Simulation summary

| Formula | Symmetry | Theory | Magnetic moment per atom [μB/atom] | lab value |
|---|---|---|---|---|
| BCo4Lu | #191 | GGA-PBE | 0.6 | saturation moment per atom = 0.357 μB |